Computed values

At the rev-vdW-DF2//r2SCAN+rVV10 level, the reaction MeSO3H → O3SMe* + H* (by O-H scission, opening one of the surface's Si-O bonds; MeSO3H = methanesulfonic acid) on methylated a-SiO₂ slab modeling SiOCH, bearing 2.8 Si-CH₃ groups and 1.4 OH groups per nm² (A = 1.45 nm² per cell) (remark: not checked against measurements; one patch of a glass that a learned potential made; the slab may have a lower form) shows a reaction energy (from the separated reactants to the adsorbed products) of 0.44 eV.

According to LAK on r2SCAN geometries, an O atom (bonded to 2 Ga and 1 Zn; 3.45 Å from the defect) at an O vacancy (charge +2; the missing O was bonded to 2 Ga and 1 Zn; nearest metals Ga at 1.8 Å, Ga at 2.0 Å, Zn at 2.3 Å, Zn at 3.0 Å and Zn at 3.7 Å) in a-InGaZnO₄ (low density, 5.24 g/cc) (remark: such values missed their lab check; a learned potential made the glass; includes a lasting rearrangement of the glass) has a quadrupole coupling C_Q of ¹⁷O of -4.92 MHz.

According to PBE0-D3(BJ)/SMD//B3LYP-D4 with no outer waters and a literature proton hydration energy, the loss of H⁺ from the C₂H₈NO⁺ cation to give neutral C₂H₇NO in water (ligand, in any protonation state: ethanolamine) (remark: the same calculation in ωB97M-V/SMD missed its lab check; the method's mean absolute error on like measurements is 3.8 log units) has a pKa at 25 °C of 10.0.

According to RPBE on r2SCAN+rVV10 geometries, one gold atom on an unsupported InSe monolayer with one selenium vacancy on the upper side (remark: not checked against measurements) has a barrier to pass through the sheet from where it lands (from above) of 1.64 eV and a barrier to pass through the sheet from where it lands (from below) of 0.15 eV.

At the rev-vdW-DF2//r2SCAN+rVV10 level, the reaction Si-H* + Hf(MeCp)2Me2 → Si-Hf(MeCp)2Me* + CH4 (Hf(MeCp)2Me2 = dimethylbis(methylcyclopentadienyl)hafnium) on H-capped silicon (100)-(2×1) surface, one H on each atom of the dimers (A = 1.18 nm² per cell) (remark: r2SCAN+rVV10 missed its lab check on barriers; crowded by its periodic images) shows an activation barrier (from the adsorbed state) of 0.94 eV.

At the transition-state theory on optB88-vdW//r2SCAN+rVV10 level, the reaction MoCl4* + H2 → MoHCl3* + HCl on amorphous Si3N4 with 4.3 NH2 and 4.3 NH per nm², carrying the product of N-H* + MoCl5 → N-MoCl4* + HCl (1.16 nm² cell, gas at 10 Pa) (remark: not checked against measurements; its edge-sharing tetrahedra may be unusually reactive; one patch of a glass that a learned potential made; the adsorbed by-product has given its proton to another atom; the precursor's own reaction is doubtful; the slab has a lower form) shows a log10 of the net rate per site in s⁻¹, ignoring competing reactions (150 °C) of -10.0, a log10 of the net rate per site in s⁻¹, ignoring competing reactions (250 °C) of -7.7, a log10 of the net rate per site in s⁻¹, ignoring competing reactions (350 °C) of -6.1 and a log10 of the net rate per site in s⁻¹, ignoring competing reactions (450 °C) of -5.0.

At the r2SCAN+rVV10 level, HfCl₄ on an otherwise clean Mo(110) surface (adsorbed as the whole molecule, 0.89 per square nanometre) shows a shortest bond from adsorbate Hf to surface Mo of 2.73 Å, a shortest bond from adsorbate Cl to surface Mo of 2.55 Å and a largest change in Hf-Cl bond length on adsorption of 0.391 Å.

At the r2SCAN+rVV10 level, wurtzite-type AlN containing Si at 12.5% of cation sites and charge-balancing cation vacancies at 4.17% of cation sites (zero pressure, single Al₄₀Si₆N₄₈ SQS realization, uniform (no nucleation or domain walls) switching through the layered hexagonal structure) shows a mean travel of the anions relative to the cations of 1.170 Å and an effective charge of an anion over its travel of -2.98 e.

According to r2SCAN ΔSCF on r2SCAN+rVV10 geometries, a surface O atom (bonded to O and 3 Hf; 1.3 Å below the adsorbate-free surface's top heavy atom) beside reacted XeF2 (split into Xe (on Hf) and 2 × F (on Hf)) on hydroxylated monoclinic HfO2(-111), with 2.3 terminal OH and 2.3 bridging OH per nm² (coverage 0.76 per nm²) (remark: its lab check passed, but had no case like this; other products may be lower; less sure, as electrons probably drifted into a level that the hole pulls down) has a core-level O 1s binding energy (from the vacuum level of the adsorbate-free surface, calibrated to one measured line) of 538.08 eV, a core-level O 1s binding-energy shift (relative to the substrate's own line) of 2.88 eV and a final-state (screening) part of the O 1s shift (relative to the substrate's own line) of 0.43 eV.

According to B2GP-PLYP-D3(BJ)//ωB97X-D3(BJ), gaseous Co(OAc)2 (name: bis(acetato)cobalt) (remark: not checked against measurements) has a vertical ionization energy of 9.85 eV and a vertical electron affinity of 0.50 eV.

At the transition-state theory on optB88-vdW//r2SCAN+rVV10 level, the reaction OH* + PhSH → SPh* + H2O (PhSH = benzenethiol) on amorphous Al₂O₃ surface bearing 7.2 OH groups per nm² (surface cell area 1.11 nm², p = 10 Pa) (remark: r2SCAN+rVV10 missed its lab check on sticking probabilities; a lower path may exist; one patch of a glass that a learned potential made; the slab has a lower form) shows a Arrhenius activation energy of the reaction from the adsorbed state (250 °C) of 0.88 eV, a log10 of the rate constant of the reaction from the adsorbed state in s⁻¹ (250 °C) of 2.7, a log10 of the reverse rate constant in s⁻¹ (250 °C) of 11.3 and a log10 of the reaction probability per collision (250 °C) of -4.6.

At the r2SCAN+rVV10 level, wurtzite GaN with Be on 16.7% of the cation sites and Ti on 16.7% of the cation sites (stress-free, one quasi-random Ga32Be8Ti8N48 cell) (remark: not checked against measurements) shows a longitudinal sound speed along c at open circuit of 7.84 km/s.

According to DFT (LDA), a 5-layer stack of WS2 in AbA BcB CaC BcB CaC stacking (sites lettered from the bottom, anions in capitals) (remark: not checked against measurements) has a calculated band gap of 0.95 eV.

According to ωB97M-V/SMD//B3LYP-D4 with 12 explicit outer waters, the aqueous equilibrium [Ga(H3SiO4)(H2O)5]²⁺ + H3SiO4⁻ ⇌ [Ga(H3SiO4)2(H2O)4]⁺ + H2O (ligand, in any protonation state: silicate) (remark: this method missed its lab check; the method's mean absolute error on like measurements is 1.8 log units) has a log10 of the binding constant at 25 °C of 5.7 and a standard Gibbs energy of reaction at 25 °C of -32.6 kJ/mol.

According to HSE06 on r2SCAN geometries, an O atom (neighbours Ga at 1.82 Å (which has 3 O), In at 2.12 Å (5 O), In at 2.24 Å (6 O); 2.9 Å from the defect) at an O vacancy (charge +1; the missing O was bonded to 1 In and 2 Ga; nearest metals Ga at 1.8 Å, Ga at 2.1 Å, In at 2.6 Å, Ga at 3.3 Å and Zn at 3.6 Å) in amorphous indium gallium zinc oxide with an atomic ratio of In:Ga:Zn = 3:2:1 (remark: not checked against measurements; a learned potential made the glass; it may ionize in a larger cell; this form is never the stable one in HSE06) has an isotropic ¹⁷O hyperfine coupling of -57.9 MHz, a principal ¹⁷O hyperfine value (smallest in size) of -45.6 MHz, a principal ¹⁷O hyperfine value (middle in size) of -46.8 MHz and a principal ¹⁷O hyperfine value (largest in size) of -81.2 MHz.

At the DFT-r2SCAN level, an extra Cu atom in hydrogenated amorphous silicon carbide (SiC:H) with 42% H (charge 0, mean over cells) (remark: the glass is a bond-switching model) shows a net spin moment (at the start of migration) of 1 μB, a distance from Cu to its nearest atom (at the start of migration) of 1.74 Å and a strain energy of the glass (at the start of migration) of 2.61 eV.

At the ωB97M-V//ωB97X-D3(BJ) level, gaseous Ti(SiCl3)Cl2 (name: dichloro(trichlorosilyl)titanium) (remark: not checked against measurements; a ground state's spin is unsure) shows an adiabatic ionization energy of 8.06 eV.

At the r2SCAN+rVV10//rev-vdW-DF2 level, MoO(OH)Br₂(a) + H(a) → MoOBr₂(a) + H₂O(a) on tetragonal MoSi₂(112) (Si-terminated) (remark: this method puts whole depositions too far uphill; the surface itself rearranges) shows a reaction energy (each species adsorbed separately) of 0.75 eV.

At the r2SCAN + T-matrix and Boltzmann transport level, the Naᵢ defect in cubic diamond (carbon) (q = +1, n_def = 1 × 10²⁰ cm⁻³, no scattering by free carriers) (remark: this method missed its lab check on dopants that give free carriers) shows a lattice thermal conductivity at 200 K of 1240 W/(m K), a lattice thermal conductivity at 400 K of 429 W/(m K) and a lattice thermal conductivity at 600 K of 340 W/(m K).

At the ωB97M-V//ωB97X-D3(BJ) level, the gas-phase dissociation InH(OEt)⁻ → In(OEt) + H⁻ (remark: not checked against measurements) shows a dissociation energy at 0 K of 2.02 eV.

At the transition-state theory on optB88-vdW//r2SCAN+rVV10 level, ethanol adsorbed on pristine W(110) (A = 1.13 nm² per cell) (remark: not checked against measurements) shows a Arrhenius activation energy of molecular desorption (250 °C) of 0.90 eV, a log10 of the rate constant of molecular desorption in s⁻¹ (150 °C) of 5.6, a log10 of the rate constant of molecular desorption in s⁻¹ (250 °C) of 7.7, a log10 of the rate constant of molecular desorption in s⁻¹ (350 °C) of 9.1 and a log10 of the rate constant of molecular desorption in s⁻¹ (450 °C) of 10.0.

According to rev-vdW-DF2//r2SCAN+rVV10, the reaction HCl(g) → Cl(surface) + 1/2 H2(g) on Cl/Al(111) with 10.9 Cl atoms nm⁻² adsorbed on the originally clean surface (surface area of 0.83 nm² per cell) (remark: r2SCAN+rVV10 missed its lab check; a rebuilt layer, which a real surface needn't reach) has a mean reaction energy (from zero up to this coverage) of -1.34 eV.

At the vdW-DF2 level, SOCl₂ on an otherwise clean Cu(111) surface (coverage 1.14 per nm², reacted: split into SO (on Cu) and 2 × Cl (on Cu), 2 S-Cl bonds opened) shows a shortest bond from adsorbate S to surface Cu of 2.33 Å.

According to rev-vdW-DF2, the reaction Rh(acac)(CO)2* + O* → Rh(CO)2* + CH3C(O)2CHC(CH3)O* on Rh(211) (acac: acetylacetonate) (remark: this method puts whole depositions too far uphill) has a reaction energy (each species adsorbed separately) of 0.53 eV.

At the LAK on r2SCAN geometries level, an O atom (neighbours Ga at 1.90 Å (which has 4 O), Zn at 1.96 Å (3 O), Zn at 1.99 Å (3 O), Zn at 2.00 Å (4 O); 2.55 Å from the defect) at an O vacancy (charge +1; the missing O was bonded to 1 Ga and 3 Zn; nearest metals Zn at 1.9 Å, Zn at 1.9 Å, Ga at 2.0 Å, Zn at 2.1 Å and Zn at 3.7 Å) in amorphous Ga-Zn oxide (Ga:Zn = 1:1) (remark: not checked against measurements; a learned potential made the glass; this form is never the stable one in HSE06) shows an isotropic ¹⁷O hyperfine coupling of -63.4 MHz, a principal ¹⁷O hyperfine value (smallest in size) of -53.1 MHz, a principal ¹⁷O hyperfine value (middle in size) of -53.5 MHz and a principal ¹⁷O hyperfine value (largest in size) of -83.7 MHz.

At the RPBE ΔSCF on r2SCAN+rVV10 geometries level, a C atom (in C6H18N3Sn; bonded to 3 H and N; C-N 1.41 Å) of reacted Sn(NMe2)4 (split into C6H18N3Sn (on Ru) and C2H6N (on Ru)) on Ru(0001), with a quarter layer of O in hcp hollows (2×2) (coverage 0.99 per nm²) (remark: its lab check passed, but had no case like this; other products may be lower) shows a core-level C 1s binding energy (from the Fermi level, calibrated to one measured line) of 285.00 eV.

At the transition-state theory with Eckart tunneling on PW6B95-D3(BJ)//ωB97X-D3(BJ) level, the CoCl + SiH₃Cl abstraction channel of the gas-phase CoCl₂ + SiH₃ reaction (remark: not checked against measurements; in ωB97M-V at 300 °C it's limited by collisions, so only an upper bound; part of the path wasn't followed, so the barrier may be higher; overstated, as the saddle lies below the reactants) shows a log10 of the rate constant in cm³ molecule⁻¹ s⁻¹ (100 °C, high-pressure limit) of -9.4, a log10 of the rate constant in cm³ molecule⁻¹ s⁻¹ (200 °C, high-pressure limit) of -9.3, a log10 of the rate constant in cm³ molecule⁻¹ s⁻¹ (300 °C, high-pressure limit) of -9.3 and a log10 of the rate constant in cm³ molecule⁻¹ s⁻¹ (400 °C, high-pressure limit) of -9.2.

At the DFT-r2SCAN level, a Zn atom (bonded to 4 O; 3.25 Å from the defect) at interstitial H (charge -1; as H on metal; nearest metals Zn at 1.7 Å, Zn at 1.7 Å, Zn at 2.8 Å, Ga at 2.8 Å and Zn at 3.1 Å) in amorphous Ga-Zn-O with Ga:Zn = 1:2 (remark: not checked against measurements; a learned potential made the glass; usually not the lowest form at this charge; without the cell's charged background, about 0.2 eV higher per unit of positive charge; with the core hole its sign may differ) shows an initial-state Zn 1s binding-energy shift (relative to its element's mean in the defect-free film) of -0.12 eV and an initial-state Zn 1s binding-energy shift (relative to the same atom without the defect) of -0.07 eV.

According to B2GP-PLYP-D3(BJ)//ωB97X-D3(BJ), the gas-phase ion-pair formation e⁻ + AsMe2(SMe) → AsMe2⁺ + SMe⁻ + e⁻ (remark: not checked against measurements) has a thermochemical threshold energy at 0 K of 8.69 eV.

According to DFT-r2SCAN, a Ga atom (bonded to 4 O; 3.31 Å from the defect) at an O vacancy (charge 0; the missing O was bonded to 4 Ga; nearest metals Ga at 1.8 Å, Ga at 2.1 Å, Ga at 2.3 Å, Ga at 2.3 Å and Ga at 3.2 Å) in amorphous In-Ga-O with In:Ga = 1:2 (remark: such values missed their lab check; a learned potential made the glass) has a quadrupole coupling C_Q of ⁷¹Ga of -7.8 MHz and a field-gradient asymmetry η of 0.86.

According to r2SCAN-D4//ωB97X-D3(BJ), the gas-phase dissociative electron attachment e⁻ + Co(CO)2(NO)(NCMe) → Co(CO)(NO)(NCMe)⁻ + CO (NCMe: acetonitrile) (remark: not checked against measurements) has a thermochemical threshold energy at 0 K of 0.81 eV.

At the DD-RSH-CAM level, the La_Si defect in β-silicon carbide shows a distance from the La atom to its nearest neighbour, C (charge +1) of 2.30 Å, a displacement of the La atom from the lattice site (charge +1) of 0.22 Å, a distance from the La atom to its nearest neighbour, C (charge 0) of 2.29 Å, a displacement of the La atom from the lattice site (charge 0) of 0.22 Å, a distance from the La atom to its nearest neighbour, C (charge -1) of 2.29 Å and a displacement of the La atom from the lattice site (charge -1) of 0.02 Å.